At the optB88-vdW//rev-vdW-DF2 level, the cyclo[C(CH₂CH₃)(SiCl)CHCHCHCH] ring on Ni-terminated Ni₂Si(100), δ phase, axes ordered b < a < c (remark: the same calculation in rev-vdW-DF2 missed its lab check) shows a formation energy (against CH4(g), SiH4(g), HCl(g) and H2(g)) of 3.98 eV.